| Formula | System | Theory | Remark | Result |
|---|---|---|---|---|
| gaseous MoH2F2 | name: difluorodihydridomolybdenum | B2GP-PLYP-D3(BJ)//ωB97X-D3(BJ) | the singlet is spin-contaminated, so the true gap may differ much; a ground state's spin is unsure | singlet–triplet splitting ΔE_ST (singlet minus triplet, no ZPE) 0.18 eV |
| gaseous Nb(O)Me2⁻ | triplet, anion of: dimethyloxoniobium | r²SCAN-D4//ωB97X-D3(BJ) | a ground state's spin is unsure | singlet–triplet splitting ΔE_ST (singlet minus triplet, no ZPE) 0.12 eV |
| gaseous ZrBr⁺ | triplet, cation of: zirconium monobromide | PBE0-D3(BJ)//ωB97X-D3(BJ) | the singlet is spin-contaminated, so the true gap is probably about twice this | singlet–triplet splitting ΔE_ST (singlet minus triplet, no ZPE) 0.22 eV |
| gaseous PtOF2 | name: difluorooxoplatinum | r²SCAN-D4//ωB97X-D3(BJ) | the singlet is spin-contaminated, so the true gap is probably about twice this | singlet–triplet splitting ΔE_ST (singlet minus triplet, no ZPE) 0.02 eV |
| gaseous Mo(EtCp)(NO) | name: (ethylcyclopentadienyl)(nitrosyl)molybdenum | r²SCAN-D4//ωB97X-D3(BJ) | a ground state's spin is unsure | singlet–triplet splitting ΔE_ST (singlet minus triplet, no ZPE) 0.09 eV; quintet–triplet electronic energy gap (E_Q − E_T) 0.48 eV |
| gaseous Ir(cod)⁻ | triplet, anion of: (1,5-cyclooctadiene)iridium | PBE0-D3(BJ)//ωB97X-D3(BJ) | - | singlet–triplet splitting ΔE_ST (singlet minus triplet, no ZPE) 0.32 eV |
| gaseous VO⁺ | triplet, cation of: vanadium monoxide | r²SCAN-D4//ωB97X-D3(BJ) | the singlet is spin-contaminated, so the true gap is probably about twice this | singlet–triplet splitting ΔE_ST (singlet minus triplet, no ZPE) 0.17 eV |
| gaseous MoOBr⁺ | triplet, cation of: bromooxomolybdenum | PBE0-D3(BJ)//ωB97X-D3(BJ) | the singlet is spin-contaminated, so the true gap is probably about twice this | singlet–triplet splitting ΔE_ST (singlet minus triplet, no ZPE) 0.30 eV |
| gaseous CN⁺ | triplet, cation of: cyano radical | B2GP-PLYP-D3(BJ)//ωB97X-D3(BJ) | the singlet is spin-contaminated, so the true gap is probably about twice this | singlet–triplet splitting ΔE_ST (singlet minus triplet, no ZPE) 0.39 eV |
| gaseous Ni(OMe)2 | name: dimethoxonickel | r²SCAN-D4//ωB97X-D3(BJ) | the singlet is spin-contaminated, so the true gap is probably about twice this | singlet–triplet splitting ΔE_ST (singlet minus triplet, no ZPE) 0.42 eV |
| gaseous Os(OH)4 | name: tetrahydroxoosmium | PBE0-D3(BJ)//ωB97X-D3(BJ) | a ground state's spin is unsure | singlet–triplet splitting ΔE_ST (singlet minus triplet, no ZPE) 0.03 eV; quintet–triplet electronic energy gap (E_Q − E_T) 0.02 eV |
| gaseous WCl5(OH2)⁻ | triplet, anion of: aquapentachlorotungsten | r²SCAN-D4//ωB97X-D3(BJ) | the singlet is spin-contaminated, so the true gap is probably about twice this | singlet–triplet splitting ΔE_ST (singlet minus triplet, no ZPE) 0.33 eV |
| gaseous Sn(OH)⁻ | triplet, anion of: hydroxotin | PBE0-D3(BJ)//ωB97X-D3(BJ) | the singlet is spin-contaminated, so the true gap is probably about twice this | singlet–triplet splitting ΔE_ST (singlet minus triplet, no ZPE) 0.20 eV |
| gaseous Ir(OAc)2⁺ | triplet, cation of: bis(acetato)iridium | ωB97M-V//ωB97X-D3(BJ) | the singlet is spin-contaminated, so the true gap is probably about twice this | singlet–triplet splitting ΔE_ST (singlet minus triplet, no ZPE) 0.30 eV |
| gaseous Mo(NtBu)F2 | name: (tert-butylimido)difluoromolybdenum | ωB97M-V//ωB97X-D3(BJ) | the singlet is spin-contaminated, so the true gap may differ much | singlet–triplet splitting ΔE_ST (singlet minus triplet, no ZPE) 0.16 eV |
| gaseous Te(NH2)⁺ | triplet, cation of: amidotellurium | B2GP-PLYP-D3(BJ)//ωB97X-D3(BJ) | the singlet is spin-contaminated, so the true gap may differ much; a ground state's spin is unsure | singlet–triplet splitting ΔE_ST (singlet minus triplet, no ZPE) 0.03 eV |
| gaseous Ge(vinyl)⁻ | triplet, anion of: vinylgermanium | B2GP-PLYP-D3(BJ)//ωB97X-D3(BJ) | the singlet is spin-contaminated, so the true gap is probably about twice this | singlet–triplet splitting ΔE_ST (singlet minus triplet, no ZPE) 0.21 eV |
| gaseous Co(SiCl3)(CO)2 | name: dicarbonyl(trichlorosilyl)cobalt | B2GP-PLYP-D3(BJ)//ωB97X-D3(BJ) | a ground state's spin is unsure | singlet–triplet splitting ΔE_ST (singlet minus triplet, no ZPE) -0.83 eV |
| gaseous TeF⁺ | triplet, cation of: tellurium monofluoride | B2GP-PLYP-D3(BJ)//ωB97X-D3(BJ) | the singlet is spin-contaminated, so the true gap is probably about twice this | singlet–triplet splitting ΔE_ST (singlet minus triplet, no ZPE) 0.37 eV |
| gaseous MoH(CO)2⁺ | triplet, cation of: dicarbonylhydridomolybdenum | r²SCAN-D4//ωB97X-D3(BJ) | the singlet is spin-contaminated, so the true gap is probably about twice this; a ground state's spin is unsure | singlet–triplet splitting ΔE_ST (singlet minus triplet, no ZPE) 0.31 eV |
| gaseous WCl5(SMe2)⁻ | triplet, anion of: pentachloro(dimethyl sulfide)tungsten | B2GP-PLYP-D3(BJ)//ωB97X-D3(BJ) | the singlet is spin-contaminated, so the true gap is probably about twice this | singlet–triplet splitting ΔE_ST (singlet minus triplet, no ZPE) 0.31 eV |
| gaseous Zr(NEt2)⁻ | triplet, anion of: (diethylamido)zirconium | PBE0-D3(BJ)//ωB97X-D3(BJ) | the singlet is spin-contaminated, so the true gap is probably about twice this | singlet–triplet splitting ΔE_ST (singlet minus triplet, no ZPE) 0.20 eV |
| gaseous Ta(OMe)2⁺ | triplet, cation of: dimethoxotantalum | B2GP-PLYP-D3(BJ)//ωB97X-D3(BJ) | the singlet is spin-contaminated, so the true gap may differ much; a ground state's spin is unsure | singlet–triplet splitting ΔE_ST (singlet minus triplet, no ZPE) 0.01 eV |
| gaseous TaI2⁻ | triplet, anion of: tantalum diiodide | ωB97M-V//ωB97X-D3(BJ) | the singlet is spin-contaminated, so the true gap is probably about twice this; a ground state's spin is unsure | singlet–triplet splitting ΔE_ST (singlet minus triplet, no ZPE) 0.32 eV |